Relaxed structures from a DFT study of these cases:
- W on Ga's site with added H near the interface of amorphous Al2O3 on β-Ga2O3(-201)
- W on Ga's site near the interface of amorphous Al2O3 on β-Ga2O3(-201)

They can include metastable forms and reference structures, such as a clean host or a free molecule. Learned potentials proposed many of the starting structures, and made any amorphous part.

A periodic cell (Al48Ga59O162W, charge +2, net moment 1 μB), relaxed in r2SCAN:
270
Lattice="10.5862 0 0 0.3246 10.5813 0 0 0 25.3893" pbc="T T T"
Al 0.46 9.932 0.027
Ga 5.973 8.676 0.126
Ga 3.684 6.653 0.209
Ga 9.884 2.25 0.348
Ga 7.83 0.138 0.417
Ga 1.696 4.228 0.448
O 3.384 4.852 0.822
O 5.45 6.939 0.788
O 7.606 9.071 1.041
O 0.989 2.668 1.096
O 0.402 5.509 1.075
O 4.769 9.944 1.101
O 9.592 0.464 1.183
O 3.889 1.905 1.236
O 6.218 4.011 1.153
O 8.393 6.129 1.163
O 6.656 1.424 1.264
O 2.619 7.684 1.281
O 10.493 8.485 1.307
O 1.854 10.424 1.312
O 8.832 3.376 1.422
Ga 6.468 5.877 2.008
Ga 4.353 3.753 2.075
Ga 2.089 1.591 2.223
Ga 1.048 7.176 2.229
Ga 8.7 8.014 2.176
Ga 3.222 9.268 2.152
Ga 5.082 0.781 2.404
Ga 7.282 2.889 2.469
Ga 9.396 4.936 2.469
Ga 10.852 10.104 2.624
O 4.957 5.296 3.127
O 2.783 3.197 3.165
O 7.136 7.345 3.159
O 3.331 0.375 3.291
O 5.521 2.515 3.329
O 9.909 6.704 3.254
O 7.683 4.626 3.359
O 2.079 6.03 3.432
O 4.293 8.187 3.422
O 1.502 8.823 3.398
O 0.643 1.065 3.494
O 9.275 9.429 3.461
O 6.459 10.251 3.517
O 8.327 1.763 3.611
O 10.528 3.931 3.586
Ga 3.798 6.488 3.929
Ga 1.675 4.348 4.047
Ga 6 8.524 3.996
Ga 7.807 0.088 4.135
Ga 10.019 2.256 4.128
Ga 3.218 0.511 5.136
Ga 9.779 6.874 5.11
Ga 5.409 2.634 5.175
Ga 7.589 4.758 5.194
Ga 1.404 8.951 5.227
O 4.91 0.956 5.731
O 7.091 3.084 5.779
O 9.281 5.213 5.757
O 0.864 7.283 5.754
O 3.081 9.433 5.766
O 4.266 3.829 5.944
O 1.522 4.48 5.922
O 3.695 6.601 5.857
O 5.885 8.692 5.895
O 7.707 0.24 5.986
O 2.091 1.706 5.961
O 9.886 2.389 5.991
O 6.448 5.947 5.963
O 8.638 8.034 5.958
O 10.818 10.162 5.973
Ga 2.709 3.243 6.94
Ga 4.886 5.373 6.92
Ga 1.942 6.226 6.914
Ga 7.081 7.479 6.946
Ga 4.129 8.335 6.92
Ga 6.285 10.46 6.945
Ga 0.524 1.132 6.956
Ga 8.14 2.016 6.995
Ga 10.326 4.131 6.961
Ga 9.256 9.584 6.953
O 9.338 0.769 7.993
O 6.596 1.412 8.005
O 0.94 2.897 7.981
O 3.142 5.016 7.955
O 0.412 5.632 8.012
O 5.306 7.106 7.985
O 2.562 7.761 7.969
O 7.481 9.2 7.987
O 4.753 9.867 7.976
O 8.777 3.558 8.052
O 1.554 0.077 8.209
O 3.746 2.197 8.205
O 5.916 4.33 8.245
O 10.289 8.537 8.208
O 8.107 6.434 8.261
Ga 3.267 0.496 8.687
Ga 5.448 2.623 8.726
Ga 9.836 6.843 8.71
Ga 1.406 8.967 8.718
Ga 7.61 4.755 8.785
Ga 9.207 0.912 9.834
Ga 0.788 3.052 9.824
Ga 2.989 5.138 9.789
Ga 5.184 7.214 9.835
Ga 7.37 9.334 9.83
O 0.308 1.373 10.406
O 2.495 3.468 10.375
O 9.05 9.809 10.415
O 4.661 5.551 10.461
O 6.867 7.652 10.477
O 3.141 0.609 10.565
O 5.358 2.728 10.605
O 9.771 6.995 10.602
O 4.055 8.429 10.626
O 1.259 9.114 10.6
O 6.226 10.551 10.583
O 8.094 2.135 10.663
O 10.291 4.262 10.715
O 7.478 4.954 10.726
O 1.911 6.344 10.688
Ga 3.526 2.281 11.505
Ga 8.125 6.663 11.51
Ga 1.348 0.301 11.612
Ga 6.533 1.479 11.619
Ga 5.759 4.416 11.607
Ga 2.452 7.963 11.586
Ga 4.683 9.986 11.597
Ga 8.731 3.655 11.708
Ga 0.375 5.795 11.709
Ga 10.115 8.775 11.655
O 2.015 1.809 12.605
O 4.135 3.721 12.569
O 8.547 8.146 12.63
O 2.88 9.662 12.642
O 10.73 10.294 12.638
O 4.769 1.116 12.661
O 6.977 3.323 12.745
O 7.589 0.449 12.831
O 9.121 5.442 12.765
O 0.651 7.531 12.78
O 5.778 8.927 12.793
O 9.813 2.626 12.885
O 1.571 4.731 12.89
O 5.418 5.756 12.998
O 3.322 7.106 13.05
Ga 9.277 0.941 13.366
Ga 0.944 3.038 13.418
W 3.405 5.222 13.396
Ga 7.45 9.359 13.437
Ga 5.092 7.476 13.57
Al 2.758 9.761 14.426
Al 4.676 1.168 14.471
Al 6.932 3.337 14.558
Al 9.131 5.502 14.597
Al 0.554 7.652 14.611
O 4.443 10.114 14.901
O 6.301 1.719 14.955
O 1.286 0.312 15.116
O 8.584 3.873 15.061
O 3.161 5.109 15.145
O 0.206 5.95 15.113
O 9.097 1.015 15.195
O 2.134 8.275 15.186
O 3.559 2.299 15.331
O 0.832 3.051 15.258
O 5.725 4.437 15.299
O 7.975 6.662 15.281
O 7.264 9.486 15.267
O 5.308 7.384 15.386
O 9.966 8.763 15.401
Al 6.426 6.051 15.943
Al 1.862 1.748 16.021
Al 7.276 0.688 16.141
Al 9.611 2.739 16.236
Al 4.178 3.795 16.157
Al 5.545 9.069 16.219
Al 10.488 10.378 16.183
Al 8.442 8.328 16.467
Al 1.193 5.152 16.557
O 5.609 0.156 17.044
O 7.927 2.302 17.031
Al 2.309 8.341 17.01
O 0.102 1.421 17.111
O 8.706 10.228 17.246
O 2.671 4.232 17.304
O 10.406 4.172 17.252
O 1.455 6.79 17.338
O 3.923 9.084 17.269
O 6.899 5.261 17.431
O 6.746 8.113 17.367
O 1.021 9.514 17.442
O 2.591 1.082 17.553
O 5.07 3.482 17.728
O 9.288 7.18 17.703
Al 4.069 0.169 17.935
Al 6.959 3.4 18.137
Al 1.053 0.475 18.305
Al 8.181 5.948 18.399
Al 3.753 4.139 18.722
Al 0.297 7.412 18.727
Al 7.784 0.518 18.867
Al 10.152 4.086 18.998
O 8.411 4.252 19.032
Al 6.605 8.273 19.15
O 6.624 1.893 19.174
O 4.129 5.58 19.64
O 10.678 5.735 19.573
O 2.077 7.91 19.583
O 4.35 0.458 19.672
O 7.466 6.814 19.748
O 4.896 8.356 19.711
O 7.534 9.627 19.734
O 9.155 0.685 19.89
O 0.45 2.857 19.869
O 10.279 8.584 19.93
O 1.167 0.168 19.962
O 3.433 2.95 19.975
Al 3.581 7.193 20.12
Al 5.195 2.071 20.275
Al 1.917 3.065 20.846
Al 4.401 9.726 20.809
Al 10.526 1.26 20.929
O 5.781 3.721 20.939
Al 1.217 9.103 20.86
Al 9.047 9.593 20.901
Al 5.004 5.3 21.333
Al 0.311 5.82 21.331
Al 7.97 6.489 21.425
O 1.642 4.654 21.685
O 9.228 5.23 21.843
O 4.071 6.86 21.793
O 2.902 9.412 21.765
O 8.639 8.024 21.943
O 10.594 10.228 21.93
O 5.385 1.473 21.967
O 1.565 1.808 21.966
O 0.906 7.33 21.995
O 6.385 6.227 22.083
O 5.536 9.314 22.087
O 9.493 2.202 22.24
O 8.138 10.554 22.318
Al 6.153 0.069 22.748
Al 5.594 3.131 22.757
O 4.273 4.397 22.752
Al 5.472 7.637 22.833
Al 8.885 3.723 22.905
Al 9.25 0.645 23.229
Al 2.638 4.75 23.181
O 7.183 3.693 23.477
Al 3.098 9.399 23.561
Al 1.736 1.708 23.692
Al 0.979 7.367 23.736
Al 8.621 8.278 23.695
O 6.91 7.952 23.997
O 3.054 0.519 24.102
O 2.058 3.395 24.16
O 2.188 6.126 24.218
O 9.867 7.029 24.24
O 4.259 8.144 24.189
O 1.52 8.948 24.263
O 0.233 1.02 24.366
O 5.264 2.412 24.403
O 9.749 4.133 24.414
O 9.404 9.722 24.409
O 6.202 10.493 24.504
O 8.258 1.669 24.679
Al 4.489 0.963 25.14
Al 6.815 2.873 25.135
Al 9.586 5.646 25.297

A periodic cell (Al48Ga59O162W, charge +2, net moment 1 μB), relaxed in r2SCAN:
270
Lattice="10.5862 0 0 0.3246 10.5813 0 0 0 25.3893" pbc="T T T"
Al 0.469 9.923 0.027
Ga 5.984 8.668 0.127
Ga 3.691 6.646 0.215
Ga 9.89 2.243 0.349
Ga 7.836 0.133 0.417
Ga 1.7 4.221 0.451
O 3.388 4.846 0.824
O 5.458 6.933 0.791
O 7.614 9.067 1.041
O 0.993 2.66 1.097
O 0.409 5.505 1.075
O 4.775 9.94 1.1
O 9.598 0.458 1.181
O 3.891 1.899 1.237
O 6.22 4.009 1.154
O 8.402 6.128 1.16
O 6.662 1.423 1.26
O 2.622 7.679 1.282
O 10.499 8.48 1.307
O 1.859 10.418 1.313
O 8.832 3.375 1.413
Ga 6.473 5.872 2.014
Ga 4.356 3.75 2.08
Ga 2.093 1.587 2.227
Ga 1.052 7.172 2.234
Ga 8.706 8.011 2.179
Ga 3.226 9.264 2.154
Ga 5.083 0.781 2.408
Ga 7.285 2.889 2.47
Ga 9.401 4.936 2.468
Ga 10.856 10.1 2.624
O 4.958 5.295 3.132
O 2.783 3.195 3.171
O 7.139 7.345 3.159
O 3.332 0.37 3.293
O 5.521 2.516 3.325
O 9.911 6.705 3.256
O 7.685 4.629 3.352
O 2.082 6.026 3.438
O 4.293 8.183 3.422
O 1.503 8.819 3.403
O 0.647 1.06 3.496
O 9.278 9.43 3.464
O 6.463 10.251 3.511
O 8.335 1.762 3.601
O 10.534 3.929 3.58
Ga 3.8 6.485 3.94
Ga 6 8.525 3.994
Ga 7.808 0.093 4.134
Ga 10.025 2.256 4.129
Ga 1.677 4.346 4.061
Ga 3.209 0.51 5.139
Ga 9.774 6.88 5.115
Ga 5.393 2.646 5.172
Ga 7.585 4.765 5.191
Ga 1.398 8.947 5.231
O 4.902 0.965 5.722
O 9.278 5.216 5.749
O 7.082 3.088 5.756
O 0.857 7.284 5.766
O 3.071 9.434 5.774
O 4.246 3.833 5.942
O 1.514 4.481 5.937
O 6.436 5.952 5.949
O 3.683 6.599 5.865
O 5.875 8.704 5.885
O 7.7 0.261 5.984
O 2.088 1.701 5.972
O 9.891 2.391 5.984
O 8.633 8.046 5.958
O 10.818 10.155 5.994
Ga 4.882 5.37 6.924
Ga 1.931 6.22 6.931
Ga 7.069 7.487 6.935
Ga 4.124 8.34 6.92
Ga 6.267 10.484 6.941
Ga 0.521 1.133 6.963
Ga 8.12 2.03 6.98
Ga 2.708 3.236 6.959
Ga 10.317 4.135 6.966
Ga 9.242 9.594 6.961
O 9.333 0.791 7.979
O 6.575 1.433 8.023
O 0.939 2.89 7.986
O 8.762 3.559 8.018
O 3.138 5.01 7.976
O 0.391 5.648 8.027
O 5.305 7.122 7.961
O 2.555 7.753 7.981
O 7.461 9.232 7.965
O 4.744 9.879 7.983
O 1.546 0.077 8.249
O 3.743 2.19 8.229
O 5.911 4.317 8.226
O 8.091 6.436 8.242
O 10.262 8.548 8.246
Ga 3.265 0.495 8.746
Ga 9.799 6.847 8.735
Ga 1.398 8.959 8.716
Ga 5.429 2.64 8.791
Ga 7.605 4.752 8.784
Ga 9.169 0.995 9.803
Ga 0.793 3.03 9.826
Ga 3.049 5.11 9.818
Ga 5.207 7.277 9.808
Ga 7.285 9.422 9.794
O 0.281 1.36 10.435
O 2.49 3.452 10.392
O 4.721 5.612 10.411
O 6.883 7.736 10.438
O 8.972 9.899 10.354
O 5.837 0.055 10.594
O 3.11 0.633 10.625
O 8.005 2.159 10.619
O 10.197 4.23 10.583
O 4.035 8.492 10.55
O 1.232 9.025 10.629
O 5.262 2.833 10.687
O 7.505 4.921 10.669
O 9.754 7.027 10.657
O 1.959 6.226 10.823
Ga 10.001 8.839 11.471
Ga 1.363 0.263 11.608
Ga 3.506 2.412 11.637
Ga 8.672 3.653 11.647
Ga 0.233 5.718 11.628
Ga 2.524 7.926 11.589
Ga 4.66 10.003 11.612
Ga 6.471 1.564 11.654
Ga 5.723 4.577 11.681
Ga 7.933 6.645 11.674
O 3.939 4.195 12.609
O 8.631 8.18 12.645
O 10.716 10.2 12.612
O 4.726 1.239 12.717
O 2.006 1.749 12.655
O 6.894 3.32 12.74
O 6.425 6.062 12.718
O 2.886 9.589 12.663
O 7.533 0.456 12.812
O 9.69 2.532 12.832
O 1.211 4.477 12.757
O 9.164 5.416 12.762
O 3.718 6.955 12.793
O 5.762 8.964 12.812
O 1.143 7.087 13.026
Ga 9.232 0.843 13.346
Ga 0.795 2.84 13.44
W 2.712 5.455 13.39
Ga 7.449 9.36 13.413
Ga 5.358 7.319 13.481
Al 4.684 1.193 14.519
Al 6.912 3.358 14.541
Al 2.814 9.701 14.452
Al 9.149 5.461 14.589
Al 0.646 7.563 14.74
O 4.473 10.134 14.929
O 6.314 1.74 14.995
O 1.312 0.242 15.117
O 8.57 3.843 15.071
O 3.004 5.129 15.095
O 9.109 0.944 15.181
O 5.688 4.512 15.214
O 0.213 5.869 15.187
O 2.239 8.209 15.244
O 3.541 2.321 15.333
O 0.768 2.94 15.261
O 8.037 6.654 15.304
O 5.359 7.359 15.318
O 7.3 9.464 15.251
O 10.033 8.698 15.416
Al 6.466 6.065 15.947
Al 1.869 1.691 16.018
Al 7.316 0.651 16.127
Al 4.163 3.841 16.1
Al 9.635 2.693 16.247
Al 5.579 9.045 16.183
Al 10.513 10.326 16.193
Al 8.477 8.278 16.451
Al 1.2 5.13 16.62
O 5.662 0.12 17.049
O 0.123 1.361 17.116
O 7.979 2.237 17.066
Al 2.367 8.31 17.083
O 8.745 10.171 17.232
O 10.437 4.113 17.281
O 2.705 4.252 17.294
O 6.761 8.054 17.34
O 3.983 9.051 17.278
O 6.942 5.213 17.4
O 1.46 6.774 17.351
O 2.622 1.04 17.545
O 1.057 9.473 17.458
O 5.092 3.483 17.666
O 9.309 7.15 17.715
Al 4.115 0.143 17.932
Al 6.977 3.369 18.121
Al 1.085 0.438 18.31
Al 8.196 5.916 18.397
Al 3.798 4.121 18.702
Al 0.302 7.397 18.731
Al 7.806 0.509 18.841
Al 10.159 4.057 19.021
O 8.42 4.226 19.039
Al 6.627 8.252 19.13
O 6.624 1.878 19.164
O 4.16 5.561 19.631
O 10.698 5.713 19.575
O 2.117 7.905 19.556
O 4.371 0.436 19.672
O 7.476 6.789 19.739
O 4.925 8.335 19.712
O 7.556 9.61 19.707
O 9.168 0.673 19.884
O 0.47 2.835 19.88
O 10.304 8.571 19.933
O 1.187 0.153 19.969
O 3.456 2.933 19.953
Al 3.609 7.173 20.118
Al 5.211 2.05 20.28
Al 1.946 3.049 20.844
Al 4.422 9.705 20.809
Al 10.542 1.248 20.929
O 5.796 3.702 20.94
Al 1.237 9.092 20.865
Al 9.06 9.586 20.892
Al 5.024 5.282 21.334
Al 0.33 5.803 21.334
Al 7.984 6.476 21.419
O 1.664 4.639 21.682
O 9.245 5.216 21.84
O 4.088 6.84 21.791
O 2.921 9.394 21.764
O 8.651 8.014 21.934
O 10.607 10.217 21.927
O 5.397 1.456 21.971
O 1.591 1.796 21.968
O 0.929 7.317 21.987
O 6.402 6.213 22.082
O 5.555 9.297 22.088
O 9.508 2.191 22.238
O 8.151 10.543 22.311
Al 6.168 0.054 22.751
Al 5.608 3.115 22.761
O 4.286 4.38 22.75
Al 5.488 7.622 22.835
Al 8.897 3.711 22.907
Al 9.262 0.635 23.229
Al 2.654 4.736 23.185
O 7.194 3.682 23.478
Al 3.112 9.389 23.563
Al 1.75 1.697 23.695
Al 0.994 7.358 23.731
Al 8.634 8.268 23.689
O 6.925 7.939 23.997
O 3.067 0.507 24.103
O 2.069 3.385 24.164
O 2.201 6.117 24.214
O 9.881 7.02 24.231
O 4.273 8.133 24.187
O 1.532 8.939 24.26
O 0.244 1.01 24.365
O 5.276 2.4 24.405
O 9.762 4.128 24.412
O 9.415 9.712 24.405
O 6.214 10.481 24.505
O 8.269 1.659 24.675
Al 4.499 0.953 25.146
Al 6.824 2.866 25.141
Al 9.596 5.641 25.295

A periodic cell (Al48Ga59O162W, charge +1, net moment 2 μB), relaxed in r2SCAN:
270
Lattice="10.5862 0 0 0.3246 10.5813 0 0 0 25.3893" pbc="T T T"
Al 0.46 9.92 0.03
Ga 5.973 8.666 0.129
Ga 3.683 6.644 0.218
Ga 9.881 2.241 0.349
Ga 7.83 0.129 0.421
Ga 1.693 4.221 0.447
O 3.381 4.843 0.826
O 5.451 6.929 0.791
O 7.606 9.063 1.043
O 0.987 2.658 1.092
O 0.4 5.502 1.075
O 4.767 9.938 1.105
O 9.592 0.455 1.183
O 3.885 1.898 1.241
O 6.211 4.005 1.16
O 8.392 6.121 1.164
O 6.655 1.419 1.267
O 2.615 7.678 1.285
O 10.492 8.478 1.309
O 1.852 10.416 1.314
O 8.822 3.372 1.414
Ga 6.465 5.87 2.019
Ga 4.347 3.748 2.085
Ga 2.085 1.587 2.229
Ga 1.045 7.171 2.24
Ga 8.698 8.009 2.183
Ga 3.219 9.262 2.162
Ga 5.077 0.778 2.416
Ga 7.277 2.885 2.479
Ga 9.392 4.933 2.475
Ga 10.85 10.098 2.627
O 4.949 5.293 3.133
O 2.774 3.195 3.168
O 7.131 7.343 3.161
O 3.325 0.371 3.297
O 5.513 2.512 3.334
O 9.904 6.702 3.259
O 7.676 4.625 3.358
O 2.079 6.021 3.432
O 4.293 8.178 3.421
O 1.498 8.818 3.405
O 0.639 1.061 3.492
O 9.27 9.429 3.459
O 6.46 10.244 3.514
O 8.331 1.755 3.603
O 10.529 3.921 3.577
Ga 3.793 6.484 3.948
Ga 5.996 8.521 4.008
Ga 7.804 0.087 4.146
Ga 10.018 2.252 4.139
Ga 1.67 4.345 4.065
Ga 3.206 0.514 5.147
Ga 9.768 6.878 5.124
Ga 5.392 2.641 5.187
Ga 7.575 4.763 5.201
Ga 1.395 8.948 5.239
O 4.904 0.956 5.723
O 9.276 5.207 5.737
O 7.083 3.082 5.761
O 0.858 7.278 5.75
O 3.075 9.431 5.76
O 4.241 3.836 5.942
O 1.508 4.485 5.935
O 6.426 5.956 5.947
O 3.679 6.601 5.865
O 8.622 8.049 5.946
O 5.874 8.7 5.896
O 7.7 0.252 5.99
O 2.078 1.711 5.961
O 9.884 2.385 5.991
O 10.808 10.159 5.981
Ga 4.87 5.378 6.931
Ga 1.918 6.229 6.946
Ga 7.069 7.485 6.949
Ga 4.116 8.342 6.93
Ga 0.516 1.133 6.969
Ga 8.126 2.019 6.999
Ga 2.696 3.246 6.962
Ga 10.31 4.139 6.975
Ga 9.245 9.585 6.972
Ga 6.272 10.473 6.959
O 9.333 0.772 7.998
O 6.572 1.432 8.004
O 0.934 2.897 7.984
O 8.758 3.56 8.018
O 3.127 5.022 7.982
O 0.376 5.651 8.017
O 5.293 7.117 7.974
O 2.546 7.77 7.968
O 7.474 9.223 7.984
O 4.738 9.878 7.979
O 1.552 0.072 8.215
O 3.74 2.191 8.205
O 5.903 4.327 8.223
O 8.097 6.426 8.22
O 10.275 8.526 8.219
Ga 3.259 0.5 8.729
Ga 1.391 8.966 8.737
Ga 5.429 2.638 8.762
Ga 7.6 4.754 8.78
Ga 9.795 6.845 8.774
Ga 9.207 0.914 9.846
Ga 0.801 3.047 9.833
Ga 3.005 5.148 9.835
Ga 5.194 7.256 9.829
Ga 7.361 9.369 9.838
O 0.314 1.367 10.411
O 2.504 3.467 10.383
O 6.879 7.692 10.429
O 9.046 9.817 10.42
O 4.681 5.601 10.464
O 5.881 0.007 10.59
O 3.135 0.635 10.599
O 8.062 2.123 10.633
O 5.318 2.776 10.634
O 10.251 4.247 10.641
O 4.036 8.452 10.61
O 1.258 9.099 10.61
O 7.505 4.893 10.659
O 1.888 6.329 10.715
O 9.695 6.993 10.652
Ga 1.355 0.282 11.613
Ga 6.505 1.53 11.631
Ga 3.535 2.36 11.586
Ga 8.702 3.656 11.65
Ga 5.762 4.511 11.645
Ga 2.462 7.933 11.613
Ga 10.095 8.741 11.649
Ga 4.669 9.999 11.605
Ga 0.283 5.774 11.683
Ga 7.93 6.635 11.684
O 2.01 1.789 12.631
O 4.115 3.922 12.601
O 10.72 10.279 12.63
O 4.745 1.178 12.693
O 6.933 3.308 12.732
O 6.359 6.055 12.69
O 8.557 8.17 12.671
O 2.882 9.623 12.65
O 7.545 0.474 12.838
O 9.733 2.588 12.844
O 1.378 4.622 12.821
O 9.158 5.414 12.767
O 0.712 7.523 12.784
O 5.747 8.97 12.814
O 3.543 6.998 12.97
Ga 9.244 0.906 13.355
Ga 0.845 2.955 13.402
Ga 5.306 7.337 13.446
Ga 7.429 9.382 13.422
W 3.085 5.246 13.529
Al 2.784 9.733 14.428
Al 4.66 1.211 14.499
Al 6.878 3.386 14.533
Al 9.139 5.492 14.593
Al 0.548 7.647 14.602
O 4.444 10.154 14.924
O 6.282 1.768 14.997
O 1.294 0.261 15.132
O 8.536 3.877 15.069
O 0.201 5.96 15.111
O 9.091 0.992 15.191
O 0.757 2.952 15.233
O 5.63 4.539 15.209
O 2.158 8.23 15.16
O 3.521 2.333 15.343
O 8.012 6.676 15.307
O 5.339 7.375 15.295
O 7.266 9.496 15.258
O 2.889 5.103 15.377
O 9.979 8.758 15.399
Al 6.439 6.086 15.944
Al 1.846 1.717 16.026
Al 7.292 0.682 16.127
Al 9.623 2.73 16.218
Al 4.094 3.851 16.179
Al 5.555 9.062 16.163
Al 10.493 10.359 16.183
Al 8.458 8.297 16.441
Al 1.294 5.147 16.529
Al 2.327 8.312 16.979
O 5.632 0.127 17.055
O 0.113 1.386 17.121
O 7.96 2.264 17.057
O 10.441 4.171 17.214
O 3.944 9.042 17.248
O 8.716 10.202 17.238
O 6.736 8.061 17.331
O 6.933 5.227 17.393
O 1.485 6.78 17.357
O 1.035 9.472 17.446
O 2.606 1.033 17.548
O 2.628 4.133 17.455
O 5.087 3.501 17.704
O 9.303 7.178 17.707
Al 4.087 0.129 17.928
Al 6.978 3.384 18.121
Al 1.072 0.434 18.3
Al 8.206 5.924 18.375
Al 0.316 7.404 18.716
Al 7.789 0.507 18.84
Al 3.788 4.094 18.765
Al 10.193 4.077 18.956
O 8.444 4.234 19.01
Al 6.612 8.246 19.119
O 6.622 1.884 19.171
O 10.692 5.724 19.567
O 2.091 7.89 19.619
O 4.366 0.423 19.671
O 4.155 5.548 19.669
O 7.47 6.785 19.726
O 4.908 8.324 19.71
O 7.538 9.604 19.709
O 9.145 0.667 19.893
O 0.46 2.845 19.867
O 10.29 8.57 19.93
O 1.167 0.153 19.963
O 3.474 2.908 20.023
Al 3.593 7.163 20.129
Al 5.212 2.041 20.29
Al 1.928 3.042 20.844
Al 4.409 9.695 20.806
Al 10.523 1.248 20.919
Al 1.224 9.086 20.863
Al 9.049 9.58 20.884
O 5.805 3.7 20.962
Al 5.024 5.281 21.348
Al 0.32 5.801 21.321
Al 7.98 6.474 21.404
O 1.657 4.637 21.68
O 9.235 5.216 21.841
O 4.083 6.844 21.808
O 2.91 9.402 21.773
O 8.64 8.01 21.932
O 10.596 10.216 21.928
O 5.395 1.453 21.982
O 1.561 1.794 21.97
O 0.904 7.308 22.003
O 6.402 6.218 22.082
O 5.544 9.294 22.087
O 9.49 2.188 22.24
O 8.14 10.531 22.319
Al 6.158 0.046 22.754
Al 5.604 3.114 22.768
O 4.286 4.386 22.768
Al 5.481 7.622 22.836
Al 8.888 3.713 22.904
Al 9.254 0.628 23.225
Al 2.647 4.738 23.181
O 7.189 3.684 23.492
Al 3.101 9.389 23.566
Al 1.737 1.696 23.694
Al 0.979 7.351 23.739
Al 8.624 8.267 23.684
O 6.916 7.941 24
O 3.055 0.509 24.108
O 2.062 3.384 24.16
O 2.191 6.112 24.221
O 9.866 7.018 24.242
O 4.266 8.136 24.195
O 1.523 8.934 24.266
O 0.234 1.007 24.367
O 5.269 2.399 24.413
O 9.755 4.123 24.413
O 9.408 9.708 24.408
O 6.202 10.478 24.509
O 8.258 1.654 24.68
Al 4.49 0.952 25.15
Al 6.819 2.863 25.149
Al 9.584 5.636 25.299
